| Compound | Symmetry | Method | V/N [Å³/atom] |
|---|---|---|---|
| Cd3S2Se | Immm | MS-B86bl | 21.6 |